{"formula": "orthorhombic Fr2NpO3", "sg": "Cmc2_1, no. 36", "xc": "r2SCAN+U", "average QTAIM charge of Fr [e]": 0.83, "average QTAIM charge of Np [e]": 2.32, "average QTAIM charge of O [e]": -1.33}
{"formula": "PrMgSi2", "sg": "I41/amd", "xc": "r2SCAN", "average QTAIM charge of Pr [e]": 1.42, "average QTAIM charge of Mg [e]": 1.38, "average QTAIM charge of Si [e]": -1.40}
{"formula": "trigonal CaAl2Sn2", "sg": "P-3m1, no. 164", "xc": "r2SCAN", "average QTAIM charge of Ca [e]": 1.40, "average QTAIM charge of Al [e]": 1.32, "average QTAIM charge of Sn [e]": -2.01}
{"formula": "monoclinic Zn(H2PO2)2·H2O", "sg": "P2_1/c, no. 14", "xc": "r2SCAN", "average QTAIM charge of Zn [e]": 1.47, "average QTAIM charge of H [e]": -0.17, "average QTAIM charge of P [e]": 3.43, "average QTAIM charge of O [e]": -1.46}
{"formula": "cubic Mn2Co21B6", "sg": "Fm-3m, no. 225", "xc": "r2SCAN", "average QTAIM charge of Mn [e]": 0.72, "average QTAIM charge of Co [e]": 0.08, "average QTAIM charge of B [e]": -0.52}
{"formula": "orthorhombic Sr4PSe2", "sg": "Cmcm, no. 63", "xc": "r2SCAN+rVV10", "average QTAIM charge of Sr [e]": 1.38, "average QTAIM charge of P [e]": -2.10, "average QTAIM charge of Se [e]": -1.56}
{"formula": "orthorhombic Ba3Pt2In3", "sg": "Cmcm, no. 63", "xc": "r2SCAN", "average QTAIM charge of Ba [e]": 1.18, "average QTAIM charge of Pt [e]": -1.46, "average QTAIM charge of In [e]": -0.21}
{"formula": "orthorhombic CaNiZn2", "sg": "Cmcm, no. 63", "xc": "r2SCAN", "average QTAIM charge of Ca [e]": 1.36, "average QTAIM charge of Ni [e]": -0.76, "average QTAIM charge of Zn [e]": -0.30}
{"formula": "orthorhombic La3RuAg2", "sg": "Immm, no. 71", "xc": "r2SCAN", "average QTAIM charge of La [e]": 1.27, "average QTAIM charge of Ru [e]": -1.74, "average QTAIM charge of Ag [e]": -1.04}
{"formula": "rhombohedral Li3Si9B36C", "sg": "R3m, no. 160", "xc": "r2SCAN", "average QTAIM charge of Li [e]": 0.91, "average QTAIM charge of Si [e]": 1.21, "average QTAIM charge of B [e]": -0.31, "average QTAIM charge of C [e]": -2.44}
{"formula": "NaCa2LaS4", "sg": "P2/m", "xc": "r2SCAN", "average QTAIM charge of Na [e]": 0.86, "average QTAIM charge of Ca [e]": 1.52, "average QTAIM charge of La [e]": 1.92, "average QTAIM charge of S [e]": -1.46}
{"formula": "cubic HfRuTe", "sg": "F-43m, no. 216", "xc": "r2SCAN", "average QTAIM charge of Hf [e]": 1.60, "average QTAIM charge of Ru [e]": -1.13, "average QTAIM charge of Te [e]": -0.47}
{"formula": "monoclinic Ag2CuBr6", "sg": "P2_1/c, no. 14", "xc": "r2SCAN+U+rVV10", "average QTAIM charge of Ag [e]": 0.65, "average QTAIM charge of Cu [e]": 0.80, "average QTAIM charge of Br [e]": -0.35}
{"formula": "orthorhombic CsMgPdF5", "sg": "Imma, no. 74", "xc": "r2SCAN", "average QTAIM charge of Cs [e]": 0.94, "average QTAIM charge of Mg [e]": 1.80, "average QTAIM charge of Pd [e]": 1.11, "average QTAIM charge of F [e]": -0.77}
{"formula": "cubic CrFe12Ge3", "sg": "Pm-3m, no. 221", "xc": "r2SCAN", "average QTAIM charge of Cr [e]": 0.55, "average QTAIM charge of Fe [e]": 0.04, "average QTAIM charge of Ge [e]": -0.36}
{"formula": "Pd3Bi2Sb", "sg": "Cmcm", "xc": "r2SCAN", "average QTAIM charge of Pd [e]": -0.42, "average QTAIM charge of Bi [e]": 0.43, "average QTAIM charge of Sb [e]": 0.39}